DFT results

Calculations on LaZn11Ga [C2/m] with r2SCAN yield an elastic constant C11 of 122 GPa, an elastic constant C12 of 58.2 GPa, an elastic constant C13 of 60.3 GPa, an elastic constant C22 of 152 GPa, an elastic constant C23 of 54.4 GPa and an elastic constant C33 of 158 GPa.
With r2SCAN, we obtain for Y2Sc2BCl5 [C2/m, #12] a Cl 3p orbital occupancy per atom of 5.4 and a DOS-weighted average of E − EF over occupied Cl 3p states of -6.26 eV.
Calculations on BaSr2TeO6 [R-3, #148] with HSE06 yield a calculated minimum direct band gap of 5.39 eV, a calculated SOC-corrected band gap of 4.98 eV and a calculated minimum direct band gap with spin-orbit coupling of 5.40 eV. As measured, BaSr2TeO6 (phase not stated) has an optical gap of 5.16 eV (powder, doped with Dy3+, x = 0.02, diffuse reflectance Tauc plot).
Calculations on CoRh2Ga4 [R-3m] with r2SCAN yield an average atomic basin volume of cobalt from Bader analysis of 11.6 Å³, an average atomic basin volume of rhodium from Bader analysis of 18.3 Å³ and an average atomic basin volume of gallium from Bader analysis of 13.1 Å³.
Calculations on Y8BTe3Se3 [R-3m] with r2SCAN+rVV10 yield a Fermi-level density of states of 0.53 per eV per atom.
Calculations on MgRhIr2 [Imma, #74] with r2SCAN yield an interband ε2 at 3 eV of 11 and an interband ε2 at 5 eV of 6.3.
With r2SCAN, we obtain for BaGa3Sn [I4mm, #107] a heat of formation of -0.5 eV/atom.
With r2SCAN, we obtain for TaRhGe [P-6m2, #187] a mean ε2 over 800–2500 nm (interband only, no Drude term) of 30.
With r2SCAN, we obtain for ZrWSi [Pnma, #62] a Fermi-level density of states of 0.36 per eV per atom.
Calculations on C12H14N2O2 [P-1, #2] with r2SCAN+rVV10 yield a V/N of 8 Å3/atom.
With r2SCAN+rVV10, we obtain for C12H16CuN2O8 [P-1, #2] a compression modulus of 30 GPa.
Calculations on LiMnP2O7 [C2] with HSE06 yield a calculated VBM–CBM gap of 3.0 eV.
With r2SCAN, we obtain for Ti6C2O3N [C2/m, #12] (remark: metallic, and in good metals electrons carry most of the heat) a B/G of 1.68, a longitudinal sound velocity vL of 9.13 km/s, a transverse acoustic velocity of 5.26 km/s, an average sound speed v_avg of 5.84 km/s, a Debye characteristic temperature of 810 K and a minimum lattice thermal conductivity of 2.4 W/(m·K).
With r2SCAN, we obtain for CaCu2Zn4 [I4/mmm, #139] a Cu 3d orbital occupancy per atom of 9.8, a DOS-weighted average of E − EF over occupied Cu 3d states of -3.03 eV, a Zn 3d orbital occupancy per atom of 10 and a DOS-weighted average of E − EF over occupied Zn 3d states of -7.53 eV.
Calculations on CaCuO2 [Cmmm, #65] with r2SCAN yield a calculated VBM–CBM gap of 0.0 eV. Experiment gives CaCuO2 (P4/mmm) a band gap of 1.5 eV.
Calculations on La6ScZn5 [Cmmm] with r2SCAN yield a Sc-site Vzz of 1.11 ×10²¹ V/m², an EFG asymmetry parameter η at the Sc site of 0.19, a magnitude of e²qQ/h at the Sc site of 5.91 MHz and a highest Sc NQR frequency of 1.26 MHz.
Calculations on Bi2CuMnS5 [Cmc2_1, #36] with r2SCAN yield a DOS at the Fermi level (SOC included) of 0.26 per eV per atom.
Calculations on Cu2NpIrO8 [Cmmm, #65] with HSE06 yield a calculated VBM–CBM gap of 0.2 eV.
Calculations on Y3AlN2 [P63/mmc] with r2SCAN yield an Y 4d orbital occupancy per atom of 1.6, a DOS-weighted average of E − EF over occupied Y 4d states of -2.67 eV, an Al 3p orbital occupancy per atom of 2.2, a DOS-weighted average of E − EF over occupied Al 3p states of -1.43 eV, a N 2p orbital occupancy per atom of 4.1 and a DOS-weighted average of E − EF over occupied N 2p states of -3.39 eV.
Calculations on Zr6AlSn2 [P-62m, #189] with r2SCAN yield a heat of formation of -0.5 eV/atom.
Calculations on CeAuSb2 [P4/nmm, #129] with r2SCAN+rVV10 yield an intraband plasma frequency of 3.70 eV, a square root of the mean-square Fermi velocity of 5.30 ×10⁵ m/s, a figure of merit ρ0λ of 22.3 ×10⁻¹⁶ Ω m², a lowest plasma frequency ωp of 1.53 eV, an ωp,max of 4.40 eV and an electrical resistivity times electron mean free path (ρ·λ) for transport along the best axis of 16.4 ×10⁻¹⁶ Ω m².
Calculations on Ba2Cu2AlF12 [P-1] with r2SCAN yield a nearest-neighbour bond length d(Al–F) of 1.78 Å, a nearest-neighbour bond length d(Cu–F) of 1.85 Å and a nearest-neighbour bond length d(Ba–F) of 2.68 Å.
Calculations on YHfFe10 [Pmmm] with r2SCAN yield an Y 4d orbital occupancy per atom of 2.3, a DOS-weighted average of E − EF over occupied Y 4d states of -2.19 eV, a Hf 5d orbital occupancy per atom of 3.0, a DOS-weighted average of E − EF over occupied Hf 5d states of -2.43 eV, a Fe 3d orbital occupancy per atom of 6.8 and a DOS-weighted average of E − EF over occupied Fe 3d states of -2.40 eV.
With GW (G₀W₀@r2SCAN), we obtain for Zn3SeS2 [Cc, #9] a calculated minimum direct band gap of 3.31 eV, a quasiparticle residue at the top of the valence band of 0.78, a Z(CBM) of 0.81, a calculated SOC-corrected band gap of 3.26 eV and a calculated minimum direct band gap with spin-orbit coupling of 3.26 eV.